Computed values

Crystal, Space group, Theory, Result, experiment
MnRh4Ga3, "Im-3m, no. 229", PBE, mass per unit volume 10.06 g cm⁻³; cohesive energy Ec 4.94 eV per atom; total density of states (TDOS) at EF 0.20 per eV per atom, -
lithium alanate, "I41/a, no. 88", r2SCAN, mass per unit volume 1.18 g cm⁻³; decomposition energy ΔEd (compound minus competing phases) 27 meV per atom; cohesive energy Ec 2.61 eV per atom, "LiAlH4 (P21/c): density 0.917 g/cm³ (relative density), cohesive energy 1472.7 kJ/mol (298 K)"
full-Heusler Ba2AuSb, -, r2SCAN, mass per unit volume 6.97 g cm⁻³; decomposition energy ΔEd (compound minus competing phases) 16 meV per atom; cohesive energy Ec 3.63 eV per atom, -
NpSi, Pnma, r2SCAN, mass per unit volume 9.74 g cm⁻³; decomposition energy ΔEd (compound minus competing phases) -62 meV per atom; cohesive energy Ec 5.14 eV per atom; total density of states (TDOS) at EF 0.61 per eV per atom, -